formula & space group & theory & formation energy [eV atom⁻¹] \\
\hline
orthorhombic Nb$_3$Hf$_2$VGeSi$_2$ & Amm2 & SevenNet-l3i5 (machine-learned potential) & -0.52 \\